First-principles data

crystal & symmetry & functional & remark & energy of mixing from Ag4AlGa and Pt4AlGa in the Pmc21 structure [meV/atom] \\
\hline
Ag2Pt2AlGa & Pm & WC & doubtful: it includes the strain energy of another functional's geometry & -57.63 \\